First-principles data

At the r²SCAN level, HfSnSe4 [Imma] shows a density of 6.319 g/cm3, a mean distance to the closest neighbouring atom of 2.689 Å, an a-axis lattice constant of 7.584 Å, a unit-cell edge length b of 7.716 Å, a lattice constant c of 11.01 Å and a Se-site bond length averaged over the 3 nearest neighbours of 2.709 Å. At the PBE+D3(BJ) level, Ti2SSe3 [P3m1] shows a density of 4.947 g/cm3, a mean distance to the closest neighbouring atom of 2.514 Å, an a-axis lattice constant of 3.415 Å, a lattice constant c of 24.25 Å and a Ti-site bond length averaged over the 6 nearest neighbours of 2.528 Å. According to PBEsol, trigonal CuMgO2 [P3m1] has a density of 4.317 g/cm3, a mean distance to the closest neighbouring atom of 1.948 Å, an a-axis lattice constant of 3.237 Å, a lattice constant c of 10.16 Å and a Cu-site bond length averaged over the 4 nearest neighbours of 1.955 Å. According to PBEsol, trigonal Al5GaAs6 [P3m1] has a density of 3.955 g/cm3, a mean distance to the closest neighbouring atom of 2.456 Å, an a-axis lattice constant of 4.006 Å, a lattice constant c of 19.77 Å and an As-site bond length averaged over the 4 nearest neighbours of 2.459 Å. According to PBE+D3(BJ), monoclinic CuSO3 [P21/m] has a density of 3.942 g/cm3, a mean distance to the closest neighbouring atom of 1.636 Å, an a-axis lattice constant of 5.160 Å, a unit-cell edge length b of 6.577 Å, a lattice constant c of 7.131 Å and a conventional-cell β of 91.16 degrees. At the r²SCAN level, rhombohedral CuSbTeSe [R3m] shows a density of 6.110 g/cm3, a mean distance to the closest neighbouring atom of 2.680 Å, an a-axis lattice constant of 4.133 Å, a lattice constant c of 21.60 Å and a Cu-site bond length averaged over the 6 nearest neighbours of 2.774 Å. According to r²SCAN, TaW2Mo [C2/m] (C2/m order with 67% unlike pairs) has a density of 16.38 g/cm3, a mean distance to the closest neighbouring atom of 2.764 Å, an a-axis lattice constant of 6.398 Å, a unit-cell edge length b of 9.017 Å, a lattice constant c of 5.545 Å and a conventional-cell β of 125.2 degrees. At the PBE level, trigonal ordered MnSe0.5Te0.5 [P3m1] (remark: not the ground state) shows a density of 4.508 g/cm3, a mean distance to the closest neighbouring atom of 2.612 Å, an a-axis lattice constant of 4.352 Å, a lattice constant c of 7.107 Å and a Mn-site bond length averaged over the 4 nearest neighbours of 2.669 Å. At the PBEsol level, trigonal ordered In0.5Al0.5N [P3m1] shows a density of 5.460 g/cm3, a mean distance to the closest neighbouring atom of 1.966 Å, an a-axis lattice constant of 3.312 Å, a lattice constant c of 16.30 Å and an In-site bond length averaged over the 4 nearest neighbours of 2.113 Å. At the PBEsol level, orthorhombic CSi3 [Fmm2] shows a density of 2.623 g/cm3, a mean distance to the closest neighbouring atom of 1.920 Å, an a-axis lattice constant of 3.256 Å, a unit-cell edge length b of 8.938 Å, a lattice constant c of 8.378 Å and a C-site bond length averaged over the 4 nearest neighbours of 1.920 Å. At the r²SCAN level, Heusler Ga2IrLi ((001)-plane biaxial strain: -3%) shows a density of 10.31 g/cm3, a mean distance to the closest neighbouring atom of 2.611 Å, a minimum first-shell coordination distance d_min of Ga of 2.611 Å, a longest Ga–X distance (X = first-shell neighbor) of 2.611 Å and an out-of-plane strain normal to (001) of 5.747 %. According to PBE, tetragonal FeMnSr2O6 [P4/mmm] has a density of 5.555 g/cm3, a mean distance to the closest neighbouring atom of 2.081 Å, an a-axis lattice constant of 3.850 Å, a lattice constant c of 7.703 Å and a Fe-site bond length averaged over the 6 nearest neighbours of 1.922 Å.